{"formula": "NaAlSi2O6 jadeite", "xc": "r²SCAN", "theoretical minimum direct band gap [eV]": 6.35}
{"formula": "CsAlO2 (caesium aluminate)", "sg": "Fd-3m, cubic", "xc": "HSE", "theoretical minimum direct band gap [eV]": 6.15, "density ρ [g/cm³]": 4.75, "energy relative to the most stable decomposition products [meV per atom]": -164}
{"formula": "CuMn2F6", "sg": "P21/c, monoclinic", "xc": "r2SCAN+U", "theoretical minimum direct band gap [eV]": 1.11}
{"formula": "CsRhF4", "sg": "P4/mbm, tetragonal", "xc": "HSE", "theoretical minimum direct band gap [eV]": 2.58}
{"formula": "Pb2OI2", "sg": "P21/m, monoclinic", "xc": "HSE", "theoretical minimum direct band gap [eV]": 1.68}
{"formula": "NiMnTeO6", "sg": "P42nm, tetragonal", "xc": "HSE", "theoretical minimum direct band gap [eV]": 1.94, "density ρ [g/cm³]": 6.12}
{"formula": "KLiI2", "sg": "I-42d, tetragonal", "xc": "HSE", "theoretical minimum direct band gap [eV]": 4.42}
{"formula": "beta-lithium metatitanate", "sg": "C2/c, monoclinic", "xc": "r2SCANh", "theoretical minimum direct band gap [eV]": 4.69, "density ρ [g/cm³]": 3.48, "energy relative to the most stable decomposition products [meV per atom]": -56, "measured": "density 3.43 g/cm³"}